Calculated properties

Crystal; Symmetry; Case; Theory; Remark; Result
4H-SiC; P63mc; Al on C's site, 4H polytype, hexagonal (h) C site, charge +4, 1 unpaired electron, Al relaxed off the site, like an interstitial beside a vacancy, no free-carrier scattering, 1e20 defects/cm³, averaged over directions; r2SCAN + T-matrix and Boltzmann transport; "this method missed its lab check on dopants that give free carriers; the defect's scattering is probably a little low; leaves out scattering by the defect's spin or reorientation; rough, as its electronic state depends on the k-points"; κL (300 K, defect IFC perturbation only) 129 W m⁻¹ K⁻¹
wurtzite ZnO; No. 186; C interstitial defect, defect charge +1, spin moment 1 μB, scattering by free carriers excluded, direction-averaged; r2SCAN + T-matrix and Boltzmann transport; "this method missed its lab check on dopants that give free carriers; the defect's scattering is probably a little low; leaves out scattering by the defect's spin or reorientation; rough, as an atom is too loosely held to be harmonic"; "lattice thermal conductivity at 300 K for a defect concentration of 1 × 10¹⁷ cm⁻³ 48.0 W m⁻¹ K⁻¹; 300 K lattice thermal conductivity at a defect density of 1E18 cm-3 47.7 W m⁻¹ K⁻¹; lattice thermal conductivity (LTC) with 1 × 10^19 defects/cm^3 at T = 300 K 44.4 W m⁻¹ K⁻¹; lattice contribution to the thermal conductivity at 300 K with 1 × 10²⁰ defects per cm³ 30.8 W m⁻¹ K⁻¹; phononic thermal conductivity at 300 K with 1 × 10²¹ defects per cubic centimetre 13.2 W m⁻¹ K⁻¹"
wurtzite GaN; -; Pb replacing Ga, N_defect = 1e20 cm^-3, charge state -1, free-carrier scattering omitted; r2SCAN + T-matrix and Boltzmann transport; "this method missed its lab check on dopants that give free carriers; the defect's scattering is probably a little low"; "in-plane (⊥ c) lattice thermal conductivity at 300 K 75.6 W m⁻¹ K⁻¹; lattice thermal conductivity along the c axis at 300 K 73.7 W m⁻¹ K⁻¹"
cubic ZnSe; -; Ge replacing Zn, N_defect = 1e20 cm^-3, charge state +2, free-carrier scattering omitted; HSE06 (partly with r2SCAN force constants) + T-matrix and Boltzmann transport; "the same calculation in r2SCAN missed its lab check on dopants that give free carriers; the change in the bonds probably reaches beyond the atoms calculated"; lattice thermal conductivity at 300 K with defect scattering from the mass difference only 17.5 W m⁻¹ K⁻¹
c-In2O3; -; B replacing O, charge state +5, B relaxed off-center, resembling an interstitial–vacancy pair, free-carrier scattering neglected; PBEsol (partly with r2SCAN force constants) + T-matrix and Boltzmann transport; "the same calculation in r2SCAN missed its lab check on dopants that give free carriers; the defect's scattering is probably a little low"; "lattice thermal conductivity at 300 K for a defect concentration of 1 × 10¹⁷ cm⁻³ 12.8 W m⁻¹ K⁻¹; 300 K lattice thermal conductivity at a defect density of 1E18 cm-3 12.7 W m⁻¹ K⁻¹; lattice thermal conductivity (LTC) with 1 × 10^19 defects/cm^3 at T = 300 K 11.8 W m⁻¹ K⁻¹; lattice contribution to the thermal conductivity at 300 K with 1 × 10²⁰ defects per cm³ 8.11 W m⁻¹ K⁻¹"
ZnTe; F-43m; Ge on Zn's site, neutral, 1e20 defects/cm³; r2SCAN + T-matrix and Boltzmann transport; this method missed its lab check; "lattice thermal conductivity κL at 300 K for a boundary mean free path of 20 nm 2.33 W m⁻¹ K⁻¹; lattice thermal conductivity κL at 300 K for a boundary mean free path of 100 nm 4.06 W m⁻¹ K⁻¹; lattice thermal conductivity κL at 300 K for a boundary mean free path of 1000 nm 5.93 W m⁻¹ K⁻¹"
zinc blende GaSb; No. 216; N replacing Sb, charge-neutral; PBEsol (partly with r2SCAN force constants) + T-matrix and Boltzmann transport; "the same calculation in r2SCAN missed its lab check; the host's gap nearly or wholly closes in this functional; sensitive to a small gap between the defect's levels"; "lattice thermal conductivity at 300 K for a defect concentration of 1 × 10¹⁷ cm⁻³ 29.9 W m⁻¹ K⁻¹; 300 K lattice thermal conductivity at a defect density of 1E18 cm-3 29.7 W m⁻¹ K⁻¹; lattice thermal conductivity (LTC) with 1 × 10^19 defects/cm^3 at T = 300 K 27.6 W m⁻¹ K⁻¹; lattice contribution to the thermal conductivity at 300 K with 1 × 10²⁰ defects per cm³ 18.8 W m⁻¹ K⁻¹; phononic thermal conductivity at 300 K with 1 × 10²¹ defects per cubic centimetre 8.41 W m⁻¹ K⁻¹"
zinc blende InAs; No. 216; Mn replacing In, net charge: -1, unpaired electrons: 5, free-carrier scattering omitted; r2SCAN + T-matrix and Boltzmann transport; "this method missed its lab check on dopants that give free carriers; the defect's scattering is probably a little low; leaves out scattering by the defect's spin or reorientation; the change in the bonds probably reaches beyond the atoms calculated; the host's gap nearly or wholly closes in this functional"; "lattice thermal conductivity at 300 K for a defect concentration of 1 × 10¹⁷ cm⁻³ 24.2 W m⁻¹ K⁻¹; 300 K lattice thermal conductivity at a defect density of 1E18 cm-3 24.1 W m⁻¹ K⁻¹; lattice thermal conductivity (LTC) with 1 × 10^19 defects/cm^3 at T = 300 K 23.2 W m⁻¹ K⁻¹; lattice contribution to the thermal conductivity at 300 K with 1 × 10²⁰ defects per cm³ 18.1 W m⁻¹ K⁻¹; phononic thermal conductivity at 300 K with 1 × 10²¹ defects per cubic centimetre 9.17 W m⁻¹ K⁻¹"
monoclinic HfO2; No. 14; Mg interstitial defect, defects of charge +2 at 1×10²⁰ cm⁻³, no scattering by free electrons or holes, mean over crystal directions; r2SCAN + T-matrix and Boltzmann transport; "this method missed its lab check on dopants that give free carriers; the defect's scattering is probably a little low; the host's anharmonic force constants fit less well than usual"; lattice thermal conductivity at 300 K with defect scattering from force-constant changes only (defect mass neglected) 10.8 W m⁻¹ K⁻¹
cubic InP; No. 216; C interstitial defect, defect charge +2, carrier-phonon scattering not included; r2SCAN + T-matrix and Boltzmann transport; "this method missed its lab check on dopants that give free carriers; the defect's scattering is probably a little low; rough, as it's largely extrapolated to long waves"; phononic thermal conductivity at 300 K with 1 × 10²¹ defects per cubic centimetre 5.33 W m⁻¹ K⁻¹
GaInZnO4; No. 160; Pb replacing Ga, modeled as ordered, q = +1 defects at 1E20/cm³, no phonon scattering by electrons or holes; r2SCAN + T-matrix and Boltzmann transport; "this method missed its lab check on dopants that give free carriers; the defect's scattering is probably a little low; the real, disordered material conducts heat much less well"; "in-plane (⊥ c) lattice thermal conductivity at 300 K 20.0 W m⁻¹ K⁻¹; lattice thermal conductivity along the c axis at 300 K 14.3 W m⁻¹ K⁻¹"